α-cristobalite SiO2(101) with 4.9 single silanols per nm², band of the O-H stretch of hydrogen-bonded OH bonded to Si (the lower in wavenumber of 2 such; one mode per cell) at the reacting site after the step O-SiMe3* + SiH(NMe2)3 → O-SiH(NMe2)2* + SiMe3(NMe2) (earlier: SiMe3(NMe2) binds at O-H and loses NMe2 as HNMe2), 1.6 nm² cell; rev-vdW-DF2 (remark: not checked against measurements; the product may have lower forms); infrared intensity (per cell, field normal to the surface): 790 km/mol